Calculated properties

clean Au(111) single-crystal surface, ordered monolayer of the thiol C11H24S (R-SH → RS* + ½ H2, R = undecyl), 4.58 molecules/nm², 1 per cell
functional: optB88-vdW on rev-vdW-DF2 geometries
remark: not checked against measurements; without the metal adatoms that real thiolates bind; without the herringbone reconstruction
per-molecule reaction energy ΔE_r (from the uncoated surface and gaseous reactant, ΔE_r < 0 favorable): -1.78 eV

Br adsorbed on clean Ru(0001), coverage 4.0 nm⁻², reaction 1/2 Br2(g) → Br(surface), 0.76 nm^2 surface supercell
functional: RPBE//r2SCAN+rVV10
remark: r2SCAN+rVV10 missed its lab check
coverage-averaged reaction energy, 0 → this coverage: -1.92 eV
avg. reaction energy, initial coverage 1.3 nm⁻², final coverage as stated: -1.91 eV

gas-phase ion-pair formation e⁻ + RhCp(CO)(N2) → Rh(CO)(N2)⁺ + Cp⁻ + e⁻
functional: r2SCAN-D4//ωB97X-D3(BJ)
remark: not checked against measurements
thermochemical threshold E_th(0 K): 9.52 eV

gas-phase dissociation CHCl=CHCl⁻ (much stretched) → CHClCCl⁻ (as loosely held pieces) + H, parent molecule: (Z)-1,2-dichloroethylene
functional: ωB97M-V//ωB97X-D3(BJ)
remark: not checked against measurements
reaction energy for dissociation at 0 K: 1.75 eV

a-ZrO2 between two TiN(001) contacts (5.2 extra O/nm²), Ti atom (bonded to 1 O at 1.83 Å and 5 N at 2.12 to 2.33 Å; in the electrode's outer plane) in a stack
functional: PBEsol ΔSCF on r2SCAN geometries
remark: atoms' shifts narrowly missed their lab check; one small model of the interface
XPS binding energy of Ti 2p3/2 with respect to the Fermi level, calibrated to a single experimental line: 456.38 eV
shift in Ti 2p binding energy from its average over the electrode's interior titanium atoms: 0.85 eV
initial-state Ti 2p binding-energy shift with respect to the average line position in the electrode interior: 0.63 eV
final-state contribution to the Ti 2p core-level shift relative to the mean line inside the electrode: 0.22 eV

In-Zn-O in the amorphous phase (In:Zn at. ratio 2:1), O atom (bonded to 2 In and 2 Zn at 1.96 to 2.24 Å), pristine structure from quench run 2
functional: LAK on r2SCAN geometries
remark: such values missed their lab check; a learned potential made the glass
¹⁷O quadrupole coupling constant (C_Q): -3.06 MHz

hydroxyl-covered monoclinic HfO2(-111) with OH densities of 2.3 nm⁻² (terminal) and 2.3 nm⁻² (bridging), Si atom (bonded to 3 Cl and Si) of intact adsorbed Si2Cl6, adsorption density 0.76 nm⁻²
functional: HSE06 ΔSCF on r2SCAN+rVV10 geometries
remark: not checked against measurements; partly dissociated, with a bond stretched by over 18%; at best metastable, as a reacted form is lower
ΔBE(Si 2p3/2) vs. Si bonded to 3 Cl and Si in Si2Cl6(g): -2.06 eV

gas-phase reaction ZnMe2(PMe3) → ZnMe2 + PMe3
functional: a collision-limit estimate on ωB97M(2)//PBE0-D3(BJ)
remark: not checked against measurements; at the collision or kT/h limit
log10(k∞,max/s⁻¹) at 200 °C: 13.0

reaction Lu(OH)3(g) + e⁻ → Lu(OH)2⁺(g) + OH(g) + 2e⁻
functional: ωB97M-V//ωB97X-D3(BJ)
remark: not checked against measurements
thermochemical threshold E_th(0 K): 11.21 eV

low-density a-InGaZnO4 (ρ = 4.75 g/cm³), Ga atom (bonded to 4 O; 3.85 Å from the defect) at an O vacancy (charge +2; the missing O was bonded to 2 In and 1 Ga; nearest metals In at 2.1 Å, In at 2.3 Å, Ga at 2.7 Å, Ga at 3.3 Å and Ga at 3.9 Å)
functional: r2SCAN
remark: such values missed their lab check; a learned potential made the glass
C_Q(⁷¹Ga): -27.0 MHz
quadrupolar asymmetry: 0.79

Si(OEt)4 adsorbed on Si(100)-(2×1), with one H on each dimer atom, coverage 0.85 per nm², intact
functional: r2SCAN+rVV10
adsorbate net charge from Bader analysis: -0.02 e
vacuum level shift ΔE_vac due to adsorption: -0.11 eV

Hf0.5Zr0.5O2 in the polar orthorhombic Pca2_1 phase, biaxially strained (0%) (001) film, single Hf16Zr16O64 SQS, coherent polarization reversal by exchange of the polar and nonpolar spacer layers
functional: r2SCAN+rVV10
remark: this method missed its lab check; real films switch at far lower fields
intrinsic coercive field from max. dE/dP along the path, forward switching: 14.8 MV/cm
intrinsic coercive field for backward switching, from the steepest slope of the energy path: 14.8 MV/cm

gas-phase addition Mo((CH3)3CN)2(N(CH3)2)2 + H2O → Mo((CH3)3CNH)((CH3)3CN)(N(CH3)2)2(OH)
functional: ωB97M-V//ωB97X-D3(BJ)
remark: not checked against measurements
ΔH_r(T = 298 K): -13.0 kJ/mol
ΔG of reaction at 100 °C and 1 bar: 53.0 kJ/mol
ΔG of reaction at 200 °C and 1 bar: 69.9 kJ/mol
ΔG of reaction at 300 °C and 1 bar: 86.5 kJ/mol
ΔG of reaction at 400 °C and 1 bar: 102.9 kJ/mol

monoclinic HfO2(010) between TiN(001) electrodes with 7.5 more O per nm², O atom (bonded to 3 Hf at 2.07 to 2.23 Å and 1 La at 2.30 Å; bonded to the added La; 4.8 Å into the monoclinic HfO2(010) from the electrode's outer plane) at La on Hf's site (3.0 Å into the monoclinic HfO2(010) from the electrode's outer plane) in a stack
functional: PBEsol ΔSCF on r2SCAN geometries
remark: atoms' shifts narrowly missed their lab check; one small model of the interface; includes a wider rearrangement of the stack; the oxide's binding energies are probably too high
XPS binding energy of O 1s with respect to the Fermi level, calibrated to a single experimental line: 530.33 eV

interstitial H near the interface of amorphous HfO2 on amorphous InGaZn4O7, 1.6 Å into the amorphous InGaZn4O7 from interface 2, bonded to 1 O at charge +1, bonded to 1 Hf + 2 Zn at charge -1
functional: HSE06
remark: one site in one model
net spin magnetic moment in charge state +1: 0.00 μB
d_min of the H atom (bond to O, q = +1): 0.985 Å
IAO charge of the H atom, charge state +1: 0.35 e

aqueous cleavage of the Ga-N bond of [Ga(OH)3-NH2]⁻ (a cluster model of GaN in an alkali) by H2O2 (keeping its O-O bond), 3 extra explicit H2O, [etchant] = 1 M, incoming ligand coordinates to the metal first
functional: ωB97M-V/C-PCM//B3LYP-D4
remark: this method missed its lab check; the change with temperature is unreliable; the metal has fewer neighbors than in many solids, so may react far more easily than its film; the metal may hold too few waters; ωB97M-V's barriers on metals are below measured ones
log10 of the Eyring rate constant per bond (s⁻¹) at 80 °C and 1 M etchant: 7.6